{"compound": "BeCuAgGeSe4", "space_group": "I-4", "method": "r²SCAN+rVV10", "energy of mixing ΔE_mix (reference states: BeCu2GeSe4 and BeAg2GeSe4, both in space group I-42m) [meV per atom]": 15.58}